Computed values

Zn+Zr co-substituted Al$_{0.75}$Sc$_{0.25}$N in the zinc blende structure (cation site fractions: Zn 4.17%, Zr 4.17%), stress-free, Al$_{32}$Sc$_{12}$Zr$_2$Zn$_2$N$_{48}$ SQS supercell, one configuration | LDA (remark: the same calculation in HSE06 missed its lab check) | computed band-gap energy (counting any defect levels) 2.25 eV
HfS$_2$ (P-3m1) with As replacing 1.04% of the S atoms, i.e. 3.1×10²⁰ As atoms per cm³, non-SOC calculation, bulk layered phase, ordered array of charge-neutral dopants, undoped lattice constants from r2SCAN+rVV10 | LAK on r²SCAN+rVV10 geometries (remark: not checked against measurements; one dopant per cell can't show mixed charge states) | number of itinerant carriers in the host bands per dopant 0.00
monoclinic (P21/c) ZrO2 with Al on 6.25% of the cation sites and Cl on 3.12% of the anion sites, stress-free, one quasi-random Zr30Al2O62Cl2 cell | r²SCAN+rVV10 | Al effective coordination number 5.2 | average first-shell bond length of Al 1.917 angstrom | Zr effective coordination number 6.4 | average first-shell bond length of Zr 2.135 angstrom | O effective coordination number 3.3 | average first-shell bond length of O 2.121 angstrom
interstitial H at the Σ3 (112)[1-10] symmetric tilt grain boundary in diamond-cubic Si, most stable site, charge +1, one solute atom per 1.45 nm² | r²SCAN (remark: no finite-size charge correction) | closest H-Si separation at the solute atom 1.65 angstrom | Bader charge of the hydrogen solute -0.70 e | Voronoi cell volume of the H solute 17.3 Å3
bare Pt(111) substrate, ordered monolayer of the phosphonic acid C11H26NO3P (R-PO(OH)2 → RPO3H* + ½ H2, R = 11-aminoundecyl) | BEEF-vdW on rev-vdW-DF2 geometries (remark: this kind of calculation missed its lab check; at one density or more, includes a rearrangement of the surface) | surface density that minimises the energy per adsorbed molecule (3.75, 4.28 and 5 compared) 4.28 molecules/nm²
Ti$_2$AlN in P6$_3$/mmc, Rh diffusion by exchange with a vacancy, replacing aluminum, with an aluminum-site vacancy as its partner | RPBE on r²SCAN geometries (remark: not checked against measurements; activation energies built on it missed their lab check) | E$_m$ in the (001) plane 0.78 eV | maximum saddle-point energy of the dopant-moving jumps, with the lowest dopant–vacancy pair as zero 0.66 eV
O vacancy near the interface of the (001) face of monoclinic HfO$_2$ on amorphous SiO$_2$, within non-crystalline SiO$_2$, 6.2 Å from interface no. 1 | r²SCAN (remark: one site in one model; includes a wider rearrangement of the stack; the same calculation in HSE06 missed its lab check) | +2/0 transition energy with respect to the valence-band top of monoclinic HfO$_2$ 1.45 eV
gaseous WCl5(py), name: pentachloro(pyridine)tungsten | ωB97M-V//ωB97X-D3(BJ) (remark: not checked against measurements) | electron affinity at the fixed neutral geometry 3.01 eV | adiabatic electron affinity (EA_a) 3.33 eV | anion vertical electron detachment energy (VEDE) 3.52 eV
vitreous Y$_2$Si$_2$O$_7$, reaction Si-O + HF → Si-F + H-O of one molecule with one Si-O bond, averaged over 2 representative bonds | PBE0-D3(BJ) on r²SCAN+rVV10 geometries (remark: barely checked against measurements; a learned potential made the glass; probably about 0.2 eV too low, to judge by coupled cluster on molecules; the search is unsure in glasses with a metal; many such bonds gave no path; at some sites a higher saddle may lie on the way; at some sites the H passes by way of another atom) | transition-state energy relative to the gas-phase molecule and pristine glass 1.41 eV
Co(iPr-amd)2 adsorbed on Co/Si-terminated CoSi(100) precovered with 1.9 N(CH3)2 per nm², 1.56 nm² cell, iPr-amd: N,N'-diisopropylacetamidinate | r²SCAN+rVV10//rev-vdW-DF2 (remark: the same calculation in rev-vdW-DF2 missed its lab check on clean surfaces; the energy of spin polarization is rev-vdW-DF2's; close to its periodic image, so may depend on the cell's size; the slab's lower magnetic state isn't used; may be bound too weakly, as this method favours another spin) | adsorption energy, with more negative values meaning stronger binding -2.51 eV | adsorption energy penalty vs. the clean surface (positive = weaker binding) 1.48 eV
HfO2 in Pca21, Y on Hf's site next to a vacancy of O, charge 0, spin 1/2, on the O site with 3 Hf at a mean 2.10 Å, about C1 symmetry, nucleus: Hf with 7 O at 2.04 to 2.26 Å, 3.51 Å from the atom with the most spin | r²SCAN on HSE06 geometries (remark: hardly checked against measurements for such a metal; the electron may be partly the host's own; the orbital term is left out, and may be large; the isotropic part lacks core polarization) | A$_{iso}$(¹⁷⁷Hf) 20.1 MHz | dipolar ¹⁷⁷Hf hyperfine coupling constant T (A∥ = a$_{iso}$ + 2T) 0.59 MHz
single Ir atom on free-standing monolayer 1H-WS$_2$ with a single W vacancy | r²SCAN+rVV10 (remark: not checked against measurements; leaving the opening costs more) | trans-sheet penetration energy barrier measured from the as-landed position 0.17 eV
aqueous-phase hydrolysis of the Si-Ge linkage by water in the Si(OH)$_2$F-GeH$_3$ cluster representing SiGe, associative mechanism, in pure water, 3 extra water molecules treated explicitly | r²SCAN-D4/SMD//B3LYP-D4 (remark: this method missed its lab check) | Gibbs free energy of the reactant complex relative to the separated reactants at 25 °C 3.3 kJ mol⁻¹ | free energy of TS1 with respect to the isolated reactants at 25 °C (Si–O formation with 2 H transfers) 49.6 kJ mol⁻¹ | ΔG of the first intermediate (adduct) vs. separated reactants at 25 °C 39.8 kJ mol⁻¹ | ΔG$_{TS2}$ relative to the free reactants (Si-Ge breaking, T = 25 °C) 60.5 kJ mol⁻¹ | G$_{rel}$ of intermediate 2 after bond scission and attachment of a new group to the center (25 °C, reference: separated reactants) 30.9 kJ mol⁻¹ | free energy of the third activated complex (H transfer) relative to the sum of the individual reactant free energies at 25 °C 32.8 kJ mol⁻¹
near-interface Si dangling bond backed by three C, Al$_2$O$_3$ on 4H-SiC(0001), 0.9 Å into the 4H-SiC from interface 1, the Si face, (0001), of 4H-SiC against Al2O3, total charge -1, reaction: among the atoms of Si-H + H in a bond of the channel, a step that breaks C-H, Si-H, O-Al and Al-O and forms Si-C, Si-H, O-Al, Al-O, Al-H, Al-O, O-Al and Al-H | HISS (remark: one path at one site in one model; not checked against measurements) | energy of the initial state relative to the neutral dangling bond alone, H2 in the gas and an electron at the conduction edge of 4H-SiC 1.26 eV | energy of the final state relative to the neutral dangling bond alone, H2 in the gas and an electron at the conduction edge of 4H-SiC -1.34 eV
ordered Mg$_{0.25}$Zn$_{0.75}$Se in P$\bar{4}$3m, Er substituting for Zn (Er$_\text{Zn}$), ordered alloy, chemical potentials referenced to the elemental phases | HSE (remark: the guest's 4f shell is frozen; not checked against measurements) | formation energy for E$_F$ in the middle of the band gap -1.89 eV | equilibrium charge state for a mid-gap Fermi level 1 e | formation energy at the VBM for charge state +1 -3.21 eV
molybdenum hemicarbide in Pbcn, (010) slab, ζ-Fe2N-type structure, axes a < c < b, 18.2 Å slab, relaxed in the 1×1 cell, cut between atomic planes 1.54 Å apart, with Mo and C outermost on both sides, for the Mo atom 0.30 Å below the outermost atom | r²SCAN (remark: r2SCAN probably overstates the clean faces' magnetism) | outward displacement from the ideal bulk position -0.24 angstrom | in-plane displacement from the bulk position 0.17 angstrom | Bader effective charge Q 0.62 e | shortest molybdenum-carbon distance 2.031 angstrom
reaction Ir(MeCp)(chd)* → Ir(chd)* + (MeCp)* on Ir(211) precovered with 1.6 (MeCp) per nm², 1.82 nm² cell, chd: 1,3-cyclohexadiene | rev-vdW-DF2 | r(Ir···C) of the scissile bond in the transition structure 2.46 angstrom | magnitude of the TS imaginary frequency with the slab atoms held fixed 83 cm^-1 | net adsorbate charge at the transition state from Bader analysis -0.08 e | ΔZPE‡ (forward) 0.01 eV
a-In–Ga–Zn–O with cation ratio In:Ga:Zn = 1:4:1, H atom (neighbours Ga at 1.59 Å (which has 4 O); nearest O at 2.52 and 2.62 Å) at an O vacancy holding one H (charge +1; as H on metal; the missing O was bonded to 1 In and 2 Ga; nearest metals Ga at 2.0 Å, In at 2.1 Å, Ga at 2.2 Å, Ga at 3.1 Å and In at 3.6 Å) | LAK on r²SCAN geometries (remark: such values missed their lab check, which had only other elements; a learned potential made the glass) | ²H QCC (C_Q) 0.074 MHz | asymmetry parameter η of the electric field gradient tensor 0.09
Ge(110) with a single hydrogen atom chemisorbed on each first-layer germanium atom, etch step (*Ge)(*GeH)2Ge(NH2) + H2O(g) → (*Ge)(*GeH)Ge(NH2)(OH) + *GeH2 (H2O breaking the Ge-Ge chain bond), simulation box with 1.36 nm² in-plane area | RPBE//r²SCAN+rVV10 (remark: r2SCAN+rVV10 missed its lab check on barriers) | reaction barrier measured from the adsorbed initial state 2.60 eV | transition-state energy relative to the separated reactants 2.48 eV | ΔE‡_rev 0.80 eV
c-CH$_2$CH$_2$CH$_2$CH$_2$CH$_2$ on CoSi$_2$(110) with mixed Co/Si termination | RPBE//rev-vdW-DF2 (remark: the same calculation in rev-vdW-DF2 missed its lab check) | adsorption energy, with more negative values meaning stronger binding 0.21 eV | ΔE$_{form}$ (ref. CH$_4$(g) and H$_2$(g)) 4.32 eV
MoCl$_5$ on an otherwise clean Cu(100) surface, molecular adsorption, coverage 0.99 nm⁻² | r²SCAN+rVV10 | slab deformation energy 0.12 eV | deformation energy of the adsorbate 1.95 eV | interaction term of the adsorption energy, with adsorbate and surface in their deformed geometries -6.51 eV | nonlocal correlation contribution to the adsorption energy (dispersion) -0.76 eV | ΔZPE_ads 0.00 eV | highest harmonic vibrational frequency of the adsorbate 372 cm^-1
ordered Hf$_{0.5}$Zr$_{0.5}$O$_2$ in Pc, Ta substituting for Hf (Ta$_\text{Hf}$), polar orthorhombic phase, Hf and Zr in alternate (001) planes, charge -2, spin 1/2, about C1 symmetry, nucleus: Zr with 7 O at 2.04 to 2.25 Å, 3.4 Å from the atom with the most spin | PBEsol on HSE06 geometries (remark: hardly checked against measurements for such a metal; this charge is never the stable one; the isotropic part lacks core polarization) | ⁹¹Zr dipolar hyperfine term T (A∥ = a$_{iso}$ + 2T) 0.96 MHz
aqueous [Cu(C$_3$H$_4$N$_2$)$_2$(OH)(H$_2$O)$_2$]⁺ ion, square pyramidal, doublet, ligand bound by 2 ring N, protonated at ring N ×2; ligand, in any protonation state: pyrazole | B3LYP-D4/C-PCM with no outer waters | max. harmonic vib. freq. 3843 cm^-1
α-gallium(III) nitride, Li-H pair (Li$_\text{Ga}$–H$_\text{i}$), charge -1, atom: N with 1 H at 1.01 Å and 3 Ga at 1.95 Å, 1.0 Å from the defect | HSE06 ΔSCF on r²SCAN geometries (remark: such values missed their lab check) | N 1s BE shift vs. pristine crystal 0.49 eV
B4 zinc(II) oxide, Ga-N pair (Ga$_\text{Zn}$–N$_\text{O}$), charge +1, spin 1/2, about Cs symmetry, nucleus: Zn with 3 O at 1.93 to 1.94 Å and 1 N at 2.15 Å, 2.15 Å from the atom with the most spin | r²SCAN on HSE06 geometries (remark: the isotropic part lacks core polarization) | a$_{iso}$(⁶⁷Zn) -33.8 MHz | ⁶⁷Zn dipolar hyperfine coupling T (A∥ = a$_{iso}$ + 2T) 8.59 MHz
reaction Ru(C2H5)Cp(CO)2* → RuCp(CO)2* + C2H5* on Ru(10-15) precovered with 8.9 O per nm², slab area 1.69 × 10⁻¹⁴ cm² per cell | rev-vdW-DF2 (remark: this method missed its lab check on clean surfaces' barriers; the layer has a lower arrangement that the search missed; the program warned about an electronic state; the layer rearranges into a higher form than its reference, and a lower one may exist; the search may have missed a lower arrangement of the layer; it binds differently on the clean surface) | E$_{TS}$(covered) − E$_{TS}$(clean), both relative to the gas phase 1.62 eV
O diffusion along the Σ11 (332)[1-10] symmetric tilt grain boundary in bcc Mo | r²SCAN (remark: this method missed its lab check) | E(substitutional O) − E(most stable O state there) 1.55 eV | interstitial O energy relative to the most stable O site there 0.00 eV
clean (111)A surface of InP with 2×2 reconstruction, neutral As atom on P's site, slab model with a 1.80 nm² lateral cell | ωB97M-V//r²SCAN+rVV10 (remark: r2SCAN+rVV10 missed its lab check) | segregation energy from the sixth atomic layer to the second atomic layer (a fourfold site), negative if favourable -0.10 eV | ΔE$_{seg}$(6→2, 3-fold site), negative = favourable -0.20 eV | segregation energy to the 4th atomic layer from the 6th (negative = energetically favored) -0.04 eV
monoclinic zirconium oxide in P2$_1$/c, Ca-Ta pair (Ca$_\text{Zr}$–Ta$_\text{Zr}$), charge -2, spin 1/2, about C1 symmetry, nucleus: Ta with 7 O at 1.97 to 2.25 Å, part of the defect and with the most spin | DD-PBE0 on HSE06 geometries (remark: transition-metal guests' couplings missed their lab check; much of the isotropic part may be the PAW potential's error; the PAW potential made test molecules' isotropic parts too large; the orbital term is left out, and may be large; the isotropic part lacks core polarization) | ¹⁸¹Ta isotropic hyperfine constant a -489 MHz
O vacancy in amorphous Al–Sn–Zn–O with a cation ratio Al:Sn:Zn of 1:2:4 | HISS (remark: a learned potential made the glass; leaves out levels buried in the valence band) | site-to-site spread (SD) of the occupied defect Kohn-Sham eigenvalue, charge state 0 0.31 eV
Al-terminated NiAl(100) with subsurface interstitial N, areal nitrogen concentration 1.5 nm⁻², lowest-energy configuration with the atom 2.15–4.3 Å below the surface | r²SCAN+rVV10 on rescaled rev-vdW-DF2 geometries (remark: the same calculation in rev-vdW-DF2 missed its lab check on pure metals) | energy difference ΔE with respect to N at the surface adsorption site 3.01 eV
interstitial hydrogen near the 4H-SiC(11$\bar{2}$0)/SiO$_2$ interface, 4.3 Å from interface 1 in a-SiO$_2$, bonded to 1 O for q = +1 and to 1 Si for q = -1 | HSE (remark: one site in one model; a metastable level; its rebonding leaves an atom further out short of a bond; the H stays a proton, with its electrons on the stack's own atoms; not converged with the cell's size; this method missed its lab check) | (+1/0) charge transition level above the VBM of 4H-SiC 2.71 eV | E$_C$ − ε(+1/0) of 4H-SiC 0.43 eV | defect level (+1/0) above E$_V$ of a-SiO$_2$ 5.02 eV | E$_{CBM}$(a-SiO$_2$) − ε(+1/0) 2.45 eV